Crystal  Symmetry  System  Theory  Theoretical band gap [eV]
scandium iron aluminum carbide Sc2FeAlC  P4/mmm, No. 123  at 9 GPa  r2SCAN+rVV10  0.00
yttrium nickel palladium arsenide Y2NiPdAs2  Pmc21, No. 26  +0.8% uniaxial strain along [010]  hybrid DFT (HSE06)  0.00
Sr2VO3  C2/m  -  hybrid DFT (HSE06)  2.38
Nb2SiSTe  P3m1, No. 156  -  rev-vdW-DF2  0.00